Calculated properties

Within r²SCAN+rVV10, the reaction Ru(tmm)(CO)3 → C7H5O3Ru* + H* (by C-H scission; Ru(tmm)(CO)3 = tricarbonyl(trimethylenemethane)ruthenium) at a full inhibitor layer of butyl(dimethylamino)dimethylsilane (bound by SiMe2(nBu)(NMe2) → SiC8H20N* + ½ H2; 1.9 per nm²) on Ru(0001) (clean surface) (1.57 nm² cell) (remark: the inhibitors move aside, over an unknown barrier) is found to have a length of the reacting C–H bond in the transition-state structure of 1.65 Å, a length of the reacting C–Ru bond in the transition-state structure of 2.10 Å and a length of the reacting H–Ru bond in the transition-state structure of 1.62 Å.